r2SCAN+rVV10 run on rhombohedral Rb4La3BiSe8 (R-3m) finished: energy above hull = 3 meV/atom, cohesive energy = 4.30 eV/atom, density = 5.01 g/cm³, formation energy with spin-orbit coupling = -1.773 eV/atom
r2SCAN run on hexagonal scandium monoselenide (P63/mmc) finished: mean Bader charge (Sc) = 1.52 e, mean Bader charge (Se) = -1.52 e
HSE06 run on trigonal cobalt(II) selenide (P-3m1) finished: calculated band gap = 1.99 eV
r2SCAN run on tetragonal GdPt2Si2 (P4/nmm) finished: nearest neighbours (Pt–Si) = 2.40 Å, nearest neighbours (Gd–Si) = 3.20 Å